First-principles data

β-Si3N4(0001) with 6.0 F and 6.0 NH per nm², surface F atom (bonded to Al of the adsorbate; accepting an H bond from N; 0.8 Å above the adsorbate-free surface's top heavy atom) beside reacted AlMe3 (split into C2H6AlF (with F from the slab, with no bond to the surface) and CH3 (on Si)), coverage 0.67 per nm² | r²SCAN+rVV10 (remark: other products may be lower) | bond length F-Al (to the adsorbate): 1.69 Å | hydrogen-bond length from H to its acceptor (accepted from N): 2.03 Å
a-Al$_2$O$_3$ with F coverage of 7.2 nm⁻², surface F atom (bonded to Al; accepting an H bond from Br; 0.4 Å above the adsorbate-free surface's top heavy atom) beside intact adsorbed HBr, coverage 0.90 per nm² | r²SCAN+rVV10 (remark: one small patch, and a learned potential made the glass; the surface is metastable, as it has a lower form; a bond of the surface opens) | bond length F-Al: 1.70 Å | hydrogen-bond length from H to its acceptor (accepted from Br): 1.57 Å
AlN(10-10), with one F on each top Al and one H on each top N, surface F atom (bonded to Al; level with the surface's top heavy atom; one of 6 alike) | r²SCAN+rVV10 | bond length F-Al: 1.66 Å
RuAl(110) (clean surface), F atom (bonded to Al and 2 Ru of the surface) of reacted NF3 (split into N (on Al and Ru) and 3 × F (on Al and Ru)), coverage 1.00 per nm² | r²SCAN+rVV10 (remark: other products may be lower) | bond length F-Al (to the surface): 1.76 Å | shortest bond length F-Ru (to the surface): 2.40 Å | longest bond length F-Ru (to the surface): 2.42 Å | height above the adsorbate-free surface's top heavy atom: 1.4 Å
clean Cu(111), F atom (bonded to Al, and to Cu of the surface) of intact adsorbed AlMe2F, coverage 1.14 per nm² | r²SCAN+rVV10 | bond length F-Al: 1.73 Å | bond length F-Cu (to the surface): 2.17 Å | height above the adsorbate-free surface's top heavy atom: 2.2 Å
NiAl(110) (clean surface), F atom (bonded to Al of the surface) of reacted CF3 (split into CF2 (on Ni) and F (on Al)), coverage 1.08 per nm² | r²SCAN+rVV10 (remark: other products may be lower) | bond length F-Al (to the surface): 1.69 Å | height above the adsorbate-free surface's top heavy atom: 1.9 Å